Simulation summary

compound, system, method, remark, nuclear quadrupole coupling constant C_Q of ⁶⁷Zn [MHz]
a-InGaZnO₄ (cooling rate 3 K/ps), "Zn atom (bonded to 5 O; 3.81 Å from the defect) at an O vacancy holding one H (charge +1; as H on metal; the missing O was bonded to 2 Ga and 1 Zn; nearest metals Ga at 1.7 Å, Zn at 1.8 Å, Ga at 2.1 Å, Zn at 3.6 Å and In at 3.6 Å)", LAK on r²SCAN geometries, such values missed their lab check; a learned potential made the glass; includes a lasting rearrangement of the glass, -24.2